Calculated properties

With r²SCAN+rVV10, we obtain for the orthorhombic Al4YMg(100) surface [#71] (11.2 Å film) a vacuum work function of 4.1 eV. With r2SCAN, we obtain for the tetragonal Ni2NdP2(100) surface [#139] (3.9 Å film) a vacuum work function of 3.5 eV. Calculations on the orthorhombic RuHfSi(100) surface [#62] (12.7 Å film) with r2SCAN yield a vacuum work function of 4.7 eV. With r2SCAN, we obtain for the (110) surface of BaSr4Ca8 [C2/m] (15.5 Å film) a vacuum work function of 2.7 eV.